Formula; Symmetry; System; Method; Remark; Result
4H-silicon carbide; P63mc, No. 186; carbon-carbon pair (C_{i}–C_{i}), 4H polytype, charge +1, spin 1/2, about Cs symmetry, nucleus: C with 1 C at 1.43 Å and 3 Si at 1.83 to 1.86 Å, 2.38 Å from the atom with the most spin; r2SCAN on HSE06 geometries; in a test radical the isotropic part was over 25% off the all-electron value; "¹³C Fermi contact term a 15.5 MHz; anisotropic ¹³C HFC A_aniso (A∥ = A_iso + 2A_aniso) 10.1 MHz"
C (carbon); Fd-3m, No. 227; carbon-hydrogen pair (C_{i}–H_{i}), charge 0, spin 1/2, about Cs symmetry, nucleus: C with 4 C at 1.42 to 1.61 Å, 1.42 Å from the atom with the most spin; HSE06; -; "¹³C Fermi contact term a -26.3 MHz; anisotropic ¹³C HFC A_aniso (A∥ = A_iso + 2A_aniso) -1.45 MHz; integrated spin magnetization in the atom's Voronoi volume -0.003 electrons; Ns↑ − Ns↓ in the atom's PAW sphere -0.004 electrons; p-orbital spin population in the atom's PAW sphere -0.018 electrons"